{"formula": "Al2AsSb", "sg": "P3m1", "case": "(11-20) surface, 4.2 Å film", "xc": "PBE0@PBE", "computed band gap [eV]": 3.0}
{"formula": "1T-HfS₂", "case": "chlorine substitutional on sulfur, x_Cl = 12.5%", "xc": "PBE+D3(BJ)", "computed widest gap near the Fermi level [eV]": 0.995, "computed gap between filled and empty levels [eV]": 0.000, "measured": "HfS2 (P-3m1): band gap = 1.96 eV (n-type)"}
{"formula": "indium copper oxide (InCu₃O₂)", "sg": "R3̄m", "case": "(0001) slab, thickness t = 6.5 Å", "xc": "PBE", "ionization energy [eV]": 4.7}
{"formula": "AlGa₅P₃Sb₃", "sg": "P3m1", "case": "neutral gallium vacancy defect (site 4 of 5), supercell size: 36 atoms", "xc": "PBE", "mean outward shift of the defect site's first shell of neighbours [Å]": 0.054, "largest shift of a host atom [Å]": 0.133}
{"formula": "intermetallic MnFe₃", "sg": "P6̄m2", "case": "(112̄0) slab, thickness t = 7.3 Å", "xc": "PW91", "remark": "doubtful", "density of states within about 0.2 eV of the Fermi level [states/eV per atom]": 1.950}
{"formula": "Zr₅HfCN₅", "sg": "Cm", "xc": "PET-MAD-S 1.6 (machine-learned potential)", "transverse speed of sound in a polycrystal [km/s]": 4.183, "elastic Debye temperature [K]": 598.3}
{"formula": "GaSe", "case": "sheet", "xc": "PBE", "electron affinity [eV]": 3.8}
{"formula": "intermetallic PdNi₅", "sg": "P2/m", "case": "(0 0 1) slab, thickness t = 6.1 Å", "xc": "vdW-DF-cx", "work function [eV]": 5.0}
{"formula": "bismuth telluride (Bi₂Te₃)", "case": "free-standing 2D crystal", "xc": "HSE06", "computed widest gap near the Fermi level [eV]": 1.514, "computed gap between filled and empty levels [eV]": 1.514}
{"formula": "periclase (MgO)", "case": "neutral fluorine in an interstitial position, supercell size: 32 atoms", "xc": "PBE+D3(BJ)", "net spin moment of the cell [μB]": 1, "largest spin moment on one atom [μB]": 0.743}
{"formula": "zirconium molybdenum telluride (ZrMoTe₈)", "sg": "P422", "case": "(1 0 0) slab, thickness t = 6.5 Å", "xc": "PBEsol", "density of states within about 0.2 eV of the Fermi level [states/eV per atom]": 0.774}
{"formula": "cobalt telluride (CoTe₂)", "sg": "Pnnm", "xc": "PBEsol", "density of states within about 0.2 eV of the Fermi level [states/eV per atom]": 0.855}
{"formula": "NaCl-type LiI", "case": "(1 1 0) slab, thickness t = 8.5 Å", "xc": "r2SCAN", "ionization energy [eV]": 6.2, "measured": "LiI (Fm-3m): ionisation energy = 7.3 eV (photoemission threshold)"}
{"formula": "ordered Hf₀.₅Ti₀.₅C", "sg": "R3̄m", "case": "tantalum substitutional on titanium, 1 out of 7", "xc": "LDA", "density of states within about 0.4 eV of the Fermi level [states/eV per atom]": 0.169}
{"formula": "zircon-type BTaO₄", "case": "silicon substitutional on boron, 1 out of 6", "xc": "PBE", "computed widest gap near the Fermi level [eV]": 3.479, "computed gap between filled and empty levels [eV]": 0.000}
{"formula": "zinc-blende BP", "sg": "F-43m", "case": "neutral Li interstitial, 54-atom cell, P-rich", "xc": "PBEsol", "remark": "doubtful", "defect formation energy [eV]": 1.7}